DFT results

An O atom (neighbours In at 2.11 Å (which has 6 O), In at 2.13 Å (5 O), In at 2.23 Å (5 O), In at 2.25 Å (6 O)) in amorphous In-Ga oxide (In:Ga = 2:1) (defect-free, quenched sample 5, 1 eV broadening, energy scale calibrated to ZnO's measured peak) was studied in r2SCAN with half a core hole (remark: such values missed their lab check; a learned potential made the glass), where its onset of the O K-edge absorption (where the cross-section reaches 0.25 Mb) equals 531.53 eV, its centroid of the O K-edge absorption (over 528 to 548 eV) equals 538.66 eV, its peak energy of the O K-edge absorption (1st of 2 peaks) equals 533.4 eV and its peak energy of the O K-edge absorption (2nd of 2 peaks) equals 539.6 eV.
Within r2SCAN+rVV10, the reaction Si-N + HBr → Si-Br + H-N of one molecule with one Si-N bond in vitreous Si₄O₅N₂ (at one 1.73 Å bond picked as typical, with the attacked Si bonded to 3 O and 1 N, and the leaving N to 3 Si at angles of 111° and 117° to the bond, before the molecule comes) (remark: a learned potential made the glass) is found to have a Bader charge of the attacked Si of 3.22 e and a Bader charge of the leaving N of -2.31 e.
Within LAK on r2SCAN geometries, a Zn atom (bonded to 4 O; 3.12 Å from the defect) at interstitial H (charge -1; as H on metal; nearest metals Ga at 1.6 Å, Zn at 1.9 Å, Zn at 3.1 Å, In at 3.2 Å and In at 3.3 Å) in amorphous phase of In-Ga-Zn-O with 2:1:3 cation stoichiometry (remark: such values missed their lab check; a learned potential made the glass; usually not the lowest form at this charge; includes a lasting rearrangement of the glass) is found to have a quadrupole coupling C_Q of ⁶⁷Zn of 20.3 MHz.
Reacted AlMe2(OiPr) (split into C5H12AlO (on Ta) and H (on Ta)) on clean Ta(110) (adsorbed at a surface density of 0.81 × 10¹⁴ per cm²) was studied in r2SCAN on r2SCAN+rVV10 geometries (remark: other products may be lower), where its work function with the adsorbate equals 3.89 eV.
Within HSE06 on r2SCAN geometries, an O atom (bonded to 3 In and 1 Zn; 3.10 Å from the defect) at an O vacancy holding one H (charge +1; as H on metal; the missing O was bonded to 3 In; nearest metals In at 2.1 Å, In at 2.2 Å, In at 2.5 Å, Zn at 3.1 Å and Zn at 3.1 Å) in amorphous indium-zinc oxide (2:1 In:Zn) (remark: such values missed their lab check; a learned potential made the glass) is found to have a quadrupole coupling C_Q of ¹⁷O of 5.33 MHz.
Within r2SCAN+rVV10//rev-vdW-DF2, the reaction 48/5 Ti5Si3(s) + Ti(N(CH3)2)2Cl2(g) → 36/5 Ti5Si4(s) + TiCl2(s) + 6 TiH2(s) + 4 TiC(s) + 2 TiN(s) (remark: this method missed its lab check, putting depositions too far uphill) is found to have an electronic reaction energy of -15.17 eV, a reaction free energy with each gas at 1 bar (200 °C) of -13.86 eV, a reaction free energy with each gas at 1 bar (300 °C) of -13.39 eV and a reaction free energy with each gas at 1 bar (400 °C) of -12.91 eV.
Within PBEsol ΔSCF on r2SCAN+rVV10 geometries, an O atom (in C5H9O2; bonded to H and C; donating an H bond to O) of reacted acetylacetone (enol) (turned into C5H9O2 (with H from the slab, on Si)) on α-cristobalite SiO₂(101) (Si-H density 4.9 nm⁻²) (adsorbed at a surface density of 0.61 × 10¹⁴ per cm²) (remark: not checked against measurements; other products may be lower) is found to have a core-level O 1s binding-energy shift (relative to O bonded to H and C in gaseous Hacac) of -0.66 eV.
Within r2SCAN on HSE06 geometries, zinc replacing silicon (Zn(Si)) in zinc-blende Si₀.₅Ge₀.₅ [F4̄3m, No. 216] (an ordered alloy, charge -1, spin 1/2, about Cs symmetry, nucleus: Ge with 3 Si at 2.38 to 2.41 Å and 1 Zn at 2.39 Å, 3.93 Å from the atom with the most spin, mean of 2 alike) (remark: probably depends on the cell's size; the isotropic part lacks core polarization) is found to have an isotropic ⁷³Ge hyperfine coupling a of -4.42 MHz and an axial ⁷³Ge hyperfine coupling b (A∥ = a + 2b) of -1.60 MHz.